Simulation summary

Task: estimate the DFT-r2SCAN result for substitutional Cu on the Co sublattice at the Σ3 (112)[1-10] symmetric tilt boundary in fluorite CoSi2 (0.96 solute atoms per nm²) (remark: not checked against measurements).
Answer: minimum E_seg with respect to an equivalent bulk CoSi2 site (negative if bound) -0.20 eV